First-principles data

Formula  Space group  Method  Remark  Highest optical phonon frequency at Γ [1/cm]
AlGa  P4/mmm  PBE  without LO-TO splitting  235
Al2AsSb  R3m  LAK  without LO-TO splitting  356